Calculated properties

Ni2FeB2 (space group C2/m)
functional: DFT (r2SCAN)
remark: doubtful: it includes the strain energy of another functional's geometry
energy of mixing ΔE_mix (reference states: Fe3B2 and Ni3B2, both in space group Immm): 97.48 meV/atom